| Crystal | System | Method | Remark | Result |
|---|---|---|---|---|
| amorphous Ga2O3 | Ga atom (bonded to 5 O; to 6 O without the defect; 2.14 Å from the defect) at an O vacancy (charge +2; the missing O was bonded to 3 Ga; nearest metals Ga at 2.1 Å, Ga at 2.1 Å, Ga at 2.3 Å, Ga at 2.7 Å and Ga at 3.1 Å) | HSE06 on r2SCAN geometries | such values missed their lab check; a learned potential made the glass | ⁷¹Ga quadrupole coupling constant (C_Q) -17.4 MHz |
| amorphous InGaZnO₄ quenched at 3 K/ps | Ga atom (bonded to 5 O at 1.84 to 2.18 Å), melt-quench model no. 3, without defects | LAK on r2SCAN geometries | such values missed their lab check; a learned potential made the glass | ⁷¹Ga quadrupole coupling constant (C_Q) 12.2 MHz |
| amorphous In-Ga-Zn oxide (In:Ga:Zn = 1:3:2) | Ga atom (bonded to 4 O at 1.86 to 1.90 Å), defect-free, quenched sample 2 | DFT (r2SCAN) | such values missed their lab check; a learned potential made the glass | ⁷¹Ga quadrupole coupling constant (C_Q) -16.9 MHz; quadrupolar asymmetry parameter η_Q 0.67 |